First-principles data

ωB97M-V/SMD//B3LYP-D4 run on the third transition state in the aqueous cleavage of the Al-N bond of AlCl2(H2O)-NH2 (a cluster model of AlN) by H3PO4, 3 further explicit waters, etchant at 1 mol/L, a path on which the metal first binds the new group; at this point: Al-N breaks and H transfer finished: Al–N(leaving group) Wiberg bond index = 0.10, IAO-derived charge of the aluminum center = 1.21 e, q_IAO(leaving N) = -0.83 e